The (311) surface of half-Heusler MnNiSb (F-43m) was studied in r²SCAN, where its surface formation energy equals 1.5 J/m².